| Crystal | Space group | System | Functional | Remark | Result | expt. |
|---|---|---|---|---|---|---|
| monoclinic Pb6SSe2Te3 | No. 12 | +3.6% biaxial strain in the (001) plane | GFN1-xTB (tight binding) | - | atomic volume 28 A^3/atom | - |
| Cs2SnBr6 | Fm-3m | - | PBE | - | calculated density 4.035 g/cm^3; mean nearest-neighbour (NN) spacing 2.950 Å; a-axis lattice constant 11.25 Å; average Br-site bond length (first coordination sphere) 2.655 Å | a = 10.79 Å (J1_1 (K2PtCl6 type), diffraction) |
| WMoS2Se2 | P-6m2 | -1.5% biaxial strain in the (0001) plane | PET-OMAD-S+D3(BJ) (machine-learned potential) | without LO-TO splitting | top zone-centre optical mode 463 cm⁻¹ | - |
| hexagonal K3Cl2I | No. 187 | - | LDA | - | a-axis lattice constant 4.324 Å; cell length c 11.80 Å; calculated density 2.739 g/cm^3; mean nearest-neighbour (NN) spacing 3.131 Å; shortest I–neighbor distance in the first coordination shell 3.349 Å; longest I bond length in the first coordination shell 3.349 Å | - |
| trigonal TiSnS4 | No. 156 | - | r2SCAN | - | CBM effective mass 0.90 m_0 | - |
| hexagonal HfTiB4 | No. 191 | +1.2% uniaxial strain along [0001] | r2SCAN | - | mean ε_trans -0.194 % | - |
| rhombohedral Ag2TaNbO6 | No. 146 | - | PBE | doubtful: it includes the strain energy of another functional's geometry | formation enthalpy -1.9 eV/atom | - |
| rhombohedral Al2PAs | No. 160 | - | PET-OMAD-S+D3(BJ) (machine-learned potential) | - | atomic volume 21 A^3/atom | - |
| tetragonal InAl2 | No. 139 | at 4 GPa | r2SCAN | - | average vF 13.64 10⁵ m/s | - |
| hexagonal Cr4ZnSiC2 | No. 187 | - | SevenNet-l3i5 (machine-learned potential) | - | formation enthalpy -0.2 eV/atom | - |
| MgRuO3 | C2/c | - | PBE | - | calculated density 4.904 g/cm^3; mean nearest-neighbour (NN) spacing 1.963 Å; a-axis lattice constant 9.976 Å; b-axis length 8.963 Å; cell length c 5.290 Å; interaxial angle β in the conventional cell 96.77 deg | - |
| MnFe5Sn2Ge2 | Cm | +3% uniaxial strain along [100], other dimensions held | PBE | - | mean nearest-neighbour (NN) spacing 2.546 Å; shortest Sn–neighbor distance in the first coordination shell 2.591 Å; longest Sn bond length in the first coordination shell 3.061 Å | - |
| AgH4AsO4 | P2/m | - | PBE0@PBE | - | calculated smallest direct gap 3.877 eV | - |
| rhombohedral MgHgTe2 | No. 160 | - | LDA | - | formation enthalpy -0.5 eV/atom | - |
| rhombohedral In2TeS | No. 166 | at 0.5 GPa | PBE | - | volume change -1.068 % | - |
| Ti2NiCN2 | P3m1 | - | PBE | - | atomic volume 10 A^3/atom | - |